Within r²SCAN+rVV10, a surface Si atom (bonded to 3 Co and Si, and to N of the adsorbate; 0.1 Å above the adsorbate-free surface's top heavy atom) beside reacted SiH2(NEt2)2 (split into C8H21N2Si (on Co and Si) and H (on Co)) on pristine CoSi2(111) terminated by a complete Si–Co–Si triple layer (θ = 0.91 nm⁻²) (remark: other products may be lower) is found to have a smallest bonded Si–Co distance of 2.27 Å, a max. Si-Co bond distance of 2.32 Å, a silicon–silicon bond length of 2.62 Å and a Si(surface)-N(adsorbate) bond distance of 2.05 Å.